clean bixbyite In2O3(111) surface, etch step *OH + *OH → *O + H2O(g) (H2O forming from OH and a neighbouring OH; once the site has reacted with 2 HF), simulation cell of 1.78 nm² | r2SCAN+rVV10 (remark: charges from the smooth valence density) | Bader charge of the reacting H atom at the transition state: 0.65 e
sphalerite-type ZnS(110) carrying one H2S per surface Zn atom, one in three dissociated to SH and H, reaction S-H* + InMe3 → S-InMe2* + CH4 (first ligand exchange), A = 1.22 nm² per surface cell | r2SCAN+rVV10 | Bader charge of the reacting H atom at the transition state: 0.25 e | Bader charge of the reacting In atom at the transition state: 1.28 e | Bader charge of the reacting C atom at the transition state: -0.42 e
hydroxylated α-Al2O3(0001) surface with 5.1 nm⁻² terminal and 5.1 nm⁻² bridging OH, reaction O-H* + GaMe3 → O-GaMe2* + CH4 (first ligand exchange), in-plane supercell area of 1.37 nm² | r2SCAN+rVV10 (remark: charges from the smooth valence density) | Bader charge on the reacting H atom in the transition state: 0.46 e | Bader charge on the reacting Ga atom in the transition state: 1.36 e | Bader charge on the reacting C atom in the transition state: -0.57 e
monoclinic HfO2(-111) with hydroxyl coverages of 2.3 OH/nm² (terminal) and 2.3 OH/nm² (bridging), reaction O-Hf(OtBu)3* + H2O → O-Hf(OH)(OtBu)2* + tBuOH (co-reactant's ligand exchange; following O-H* + Hf(OtBu)4 → O-Hf(OtBu)3* + tBuOH; the grafted Hf is bonded to two O of the surface), A = 1.31 nm² per surface cell | r2SCAN+rVV10 (remark: the saddle may be that of another motion) | Bader charge of the reacting H atom at the transition state: 0.62 e